DFT results

* ordered WS1.5Se0.5 (space group P-3m1), neutral Se vacancy (VSe), 36-atom cell, from the pure elements: r²SCAN+D3(BJ) formation energy 2.77 eV